First-principles data

Compound; Symmetry; Case; Method; Remark; Result
reaction SiH3N(CH3)2* → N(CH3)2* + SiH3* on Si-terminated PtSi(011) (axes b < a < c) precovered with 3.8 CH2CHCH2 per nm²; -; surface cell area 1.58 nm²; RPBE//rev-vdW-DF2; the reactant is unbound in this method, so this means little; activation barrier from the adsorbed reactant 1.31 eV
gaseous AlCl3(AsH3); -; name: (arsine)trichloroaluminium; binary-encounter-Bethe (BEB) theory on Hartree-Fock orbitals with an ωB97M-V threshold; this method missed its lab check; peak total electron-impact ionization cross section 16.4 Å²
clean GaN(10-10) slab; -; band of the Ga-N stretch of N bonded to three Ga and Hf (one mode per cell) at the reacting site after the step Hf(NMe2)4 → Hf(NMe2)3* + NMe2*, cell area 1.0 nm²; PBEsol; the product may have lower forms; mean length of the stretching bonds 1.988 Å
the reaction HCl* → Cl* + H* on Si-terminated tetragonal WSi2(112) precovered with 7.2 N per nm²; -; 1.24 nm² cell; harmonic transition-state theory on optB88-vdW//rev-vdW-DF2; "the same calculation in rev-vdW-DF2 missed its lab check on clean surfaces' barriers; the saddle has no imaginary mode on a rigid slab; the surface itself rearranges; any barrier to entering the layer is left out"; log10 of the reaction probability per collision from the gas (300 °C, if the layer doesn't block it) -0.5
conversion of CrO2Cl2 and SiH3N(CH3)2 into CrO2(N(CH3)2)Cl and SiH3Cl by ligand exchange in the vapor phase; -; -; transition-state theory with Eckart tunneling on CCSD(T)//ωB97X-D3(BJ); "not checked against measurements; its basis overbinds saddles with such heavy atoms, so the barrier is probably too low"; "log10 of the rate constant in cm³ molecule⁻¹ s⁻¹ (100 °C, high-pressure limit) -18.5; log10 of the rate constant in cm³ molecule⁻¹ s⁻¹ (200 °C, high-pressure limit) -18.1; log10 of the rate constant in cm³ molecule⁻¹ s⁻¹ (300 °C, high-pressure limit) -17.7; log10 of the rate constant in cm³ molecule⁻¹ s⁻¹ (400 °C, high-pressure limit) -17.4"
rhombohedral LaAlO3; R-3c; vacancy of Al, net spin 3 μB at charge +2 and 2 μB at charge +1; DD-r²SCAN; "the same atoms are lower as another defect; the spin is unsure; such values missed their lab check"; "vertical emission energy if radiative (electron capture at charge +2) 3.63 eV; vertical photoionization energy (hole release from charge +2) 2.61 eV"
SiH2Cl2 adsorbed on Co/Si-terminated CoSi(100) precovered with 0.6 iPr-dad per nm²; -; 1.56 nm² cell, iPr-dad: 1,4-diisopropyl-1,4-diazabutadiene; rev-vdW-DF2; "this method missed its lab check on clean surfaces; an adsorbed state may be short-lived"; adsorption energy (negative if bound) -1.93 eV
cubic Y2O3; Ia-3; F on O's site next to Zr on Y's site, charge +1, spin 1/2, on the Y site with 6 O at a mean 2.28 Å, about C1 symmetry, nucleus: Y with 6 O at 2.25 to 2.34 Å, 3.48 Å from the atom with the most spin; HSE06; "hardly checked against measurements for such a metal; the isotropic part lacks core polarization"; "principal ⁸⁹Y hyperfine value (smallest in size) -6.90 MHz; principal ⁸⁹Y hyperfine value (middle in size) -7.18 MHz; principal ⁸⁹Y hyperfine value (largest in size) -7.98 MHz"
clean rutile TiO2(110); -; ordered monolayer of the phosphonic acid C11H23O3P (R-PO(OH)2 → RPO3H* + H*, R = undec-10-enyl, H* on a surface anion), 2-molecule cell, 5.23 molecules/nm²; optB88-vdW on rev-vdW-DF2 geometries; "not checked against measurements; sensitive to the slab's thickness; not every molecule is bonded to the surface; protons moved, so the layer isn't quite the equation's product"; reaction energy per molecule (from the uncoated surface and the gas, negative if favourable) -3.17 eV
Ge4SeS3; P-1; I on Se's site, an ordered alloy, with the pure elements as reservoirs; r²SCAN+rVV10 with HSE06 band edges; not checked against measurements; "formation energy with Fermi level in mid gap 1.09 eV; most stable charge with Fermi level in mid gap 1 e"
Si2N2O; Cmc21; Cr on Si's site, charge -1, spin 3/2, about C1 symmetry, nucleus: Si with 1 O at 1.64 Å and 3 N at 1.69 to 1.74 Å, 2.99 Å from the atom with the most spin; r²SCAN on HSE06 geometries; -; net spin on the atom (in its Voronoi cell) 0.011 electrons
TaN; P-62m; Rh on N's site; r²SCAN; "not checked against measurements; may not be converged with the cell's size"; solution energy (against bulk Rh and N2) 7.64 eV
ordered Mg0.75Cd0.25Te; P-43m; point defect Ir(Mg), ordered alloy, elemental reference states for all atomic chemical potentials; rev-vdW-DF2 with HSE06 band edges; not checked against measurements; "formation energy with Fermi level in mid gap 4.39 eV; most stable charge with Fermi level in mid gap 0.00 e"
4H-silicon carbide; -; S(C)–Si(C) complex, 4H polytype, charge +2, C1 symmetry, local vibrational mode: the highest of 3, in a phonon gap; r²SCAN; its lab check passed, but had no case like this; "harmonic wavenumber 692 cm-1; harmonic wavenumber (³⁰Si in place of ²⁸Si at the defect's Si) 681 cm-1"
bare Pt(111); -; ordered monolayer of the thiol C6H5F9S (R-SH → RS* + ½ H2, R = 1H,1H,2H,2H-perfluorohexyl), 3.75 molecules per nm², 1 per cell; rev-vdW-DF2; -; "number of gauche bonds in the tails 0 per cell; mean number of bonds to the surface 3 per molecule; mean bond length from the molecule's S to the surface's Pt 2.50 Å"
clean monoclinic HfO2(001) slab; -; "Si atom (in H5Si2; bonded to 2 H and Si, and to O of the surface) of reacted Si2H6 (split into H5Si2 (on Hf and O) and H (on Hf)), 0.95 nm⁻² coverage"; PBEsol ΔSCF on r²SCAN+rVV10 geometries; "its lab check passed, but had no case like this; the surface is metastable, as it has a lower form; other products may be lower"; core-level Si 2p3/2 binding energy (from the vacuum level of the adsorbate-free surface, calibrated to one measured line) 106.98 eV
grain-boundary diffusion of Zr along the Σ11 (113)[1-10] symmetric tilt boundary of fcc Rh; -; -; PBEsol; the same calculation in r2SCAN missed its lab check; "migration barrier of the pair of substitutional Zr and a vacancy on Rh sites (along [1-10]) 1.75 eV; migration barrier of the pair of substitutional Zr and a vacancy on Rh sites (along [33-2]) 2.57 eV"
beryllium-doped HfO2 in the polar Pca2_1 phase, Be on 3.12% of cation sites with compensating V_O on 1.56% of O sites; -; (111) layer under equibiaxial strain of 0%, one Hf31BeO63 special quasi-random cell, domain-wall-free polarization reversal through the tetragonal phase; r²SCAN+rVV10; "this method missed its lab check; the tetragonal structure is distorted; real films switch at far lower fields"; "intrinsic coercive field from the path's steepest slope (forward) 16.1 MV/cm; intrinsic coercive field from the path's steepest slope (backward) 13.6 MV/cm"
H3PO4-induced Ga–O cleavage of Ga(OH)2(H2O)–OZn(OH)(H2O)2 in the aqueous phase (cluster representing an oxide of In, Ga, Zn or Sn, such as IGZO or ITO); -; 3 additional explicit waters, etchant concentration 1 mol L⁻¹, via initial coordination of the entering ligand to the metal, not the lowest route located; ωB97M-V/SMD//B3LYP-D4; "this method missed its lab check; the metal has fewer neighbors than in many solids, so may react far more easily than its film; the metal may hold too few waters; ωB97M-V's barriers on metals are below measured ones; forms with a further bridge, which can be much lower, were left out"; Gibbs energy barrier at 25 °C (largest rise from the reactants or any minimum reached first) 52.4 kJ/mol
the gas-phase protolysis TaH3Cp2 + CH3C(O)OH → TaH3(CH3C(O)O)Cp + CpH; -; -; transition-state theory with Eckart tunneling on r²SCAN-D4//ωB97X-D3(BJ); "the same calculation in ωB97M-V missed its lab check on rates; part of the path wasn't followed, so the barrier may be higher"; "log10 of the rate constant in cm³ molecule⁻¹ s⁻¹ (100 °C, high-pressure limit) -30.7; log10 of the rate constant in cm³ molecule⁻¹ s⁻¹ (200 °C, high-pressure limit) -27.3; log10 of the rate constant in cm³ molecule⁻¹ s⁻¹ (300 °C, high-pressure limit) -25.1; log10 of the rate constant in cm³ molecule⁻¹ s⁻¹ (400 °C, high-pressure limit) -23.4"
the reactant complex of the gas-phase protolysis Sc(acac)3 + HI → Sc(acac)2I + Hacac; -; "singlet; Hacac: acetylacetone (enol), acac: acetylacetonate"; ωB97X-D3(BJ); -; "entropy at 298 K and 1 bar relative to the separated reactants -159.9 J/(mol K); total Hirshfeld charge on the first reactant's atoms 0.37 e"
LaF3(0001); -; reaction La(acnac)* + F* + Hacnac(g) → La(acnac)2* + HF(g) (acnac = 4-iminopent-2-en-2-olate) at a top La atom (originally bonded to 9 F), 1.33 nm² cell; ωB97M-V//r²SCAN+rVV10; "not checked against measurements; a state may be metastable"; reaction energy of the ligand's uptake 0.40 eV
Cl diffusion along the coincidence interface of Cu(111) with Ta-terminated trigonal Ta2N(0001); -; domain-matched at 13:9 surface unit cells, 13.9° twist, Ta2N carrying strains of -1.2% and -1.2%; RPBE; "the same calculation in r2SCAN missed its lab check; an idealized interface"; "energy of the substitutional Cl above the most stable state of Cl there 0.32 eV; energy of the pair of substitutional Cl and a vacancy on Cu sites above the most stable state of Cl there 0.00 eV"
a Si dangling bond (backed by three C) with added Br near the interface of nitrided SiO2 on the polar faces of 4H-SiC; -; 0.7 Å into the 4H-SiC from interface 1, the Si face, (0001), of 4H-SiC against nitrided SiO2; r²SCAN; "one site in one model; the site was built around H, so may be tight; a lower structure may be missing; its depth differs with its charge; not checked against measurements"; "passivation reaction energy (negative if exothermic) exchanging atoms with Br2 molecules (Fermi level at mid-gap of 4H-SiC) -2.27 eV; passivation reaction energy (negative if exothermic) from HBr, releasing 1/2 H2 (Fermi level at mid-gap of 4H-SiC) -1.73 eV"